[r2SCAN] catangasite (P321): principal EFG component Vzz at the Ca site = -1.86 ×10²¹ V/m², electric field gradient asymmetry η at the calcium nucleus = 0.52, magnitude of e²qQ/h at the Ca site = 1.84 MHz, max. NQR freq. (Ca) = 0.383 MHz, principal EFG component Vzz at the Ga site = -5.02 ×10²¹ V/m², electric field gradient asymmetry η at the gallium nucleus = 0.12
[r2SCAN+rVV10] PdPS4 (P-1): principal EFG component Vzz at the P site = -1.47 ×10²¹ V/m², electric field gradient asymmetry η at the phosphorus nucleus = 0.36